DFT results

Within r²SCAN on r²SCAN+rVV10 geometries, a surface O atom (bonded to H and Si, and to P of the adsorbate; donating an H bond to O; level with the adsorbate-free surface's top heavy atom) beside intact adsorbed PF5 on α-cristobalite SiO$_{2}$(101) surface with 4.9 single silanol groups per nm² (coverage 0.61 per nm²) (remark: at best metastable, as a reacted form is lower) is found to have a Bader charge of O (ground state) of -1.48 e and a Bader charge of O (with the core hole, counting its charge) of -0.93 e.
Within r2SCAN, Al on Hf's site next to a vacancy of O in monoclinic HfO2 in P21/c (charge +1, on the O site with 3 Hf at 2.04 to 2.14 Å) is found to have a Bader charge of O (one atom 4.9 Å from the defect's centre) of -1.34 e, a Bader charge of O (one atom 5.0 Å from the defect's centre) of -1.33 e, a Bader charge of O (one atom 5.2 Å from the defect's centre) of -1.32 e and a Bader charge of Hf (one atom 5.8 Å from the defect's centre) of 2.66 e.
Within r²SCAN on r²SCAN+rVV10 geometries, a surface O atom (bonded to H and 2 Al, and to Al of the adsorbate; donating an H bond to O; 0.1 Å below the adsorbate-free surface's top heavy atom) beside the adsorbed product of the step O-AlMe2* + O3 → O-AlMe(OOOMe)* (earlier: AlMe3 monomer binds at O-H and loses Me as CH4) on hydroxylated (0001) surface of α-Al$_{2}$O$_{3}$ with a bridging OH density of 15.3 nm⁻² (coverage 0.73 per nm²) (remark: the product may have lower forms) is found to have a Bader charge of O (ground state) of -1.52 e and a Bader charge of O (with the core hole, counting its charge) of -0.94 e.